| Formula | Symmetry | Theory | Electronic density of states near the Fermi level (within about 0.4 eV) [states/eV per atom] |
|---|---|---|---|
| orthorhombic Ag2Cu4BiAsSe8 | Amm2, No. 38 | LDA | 0.475 |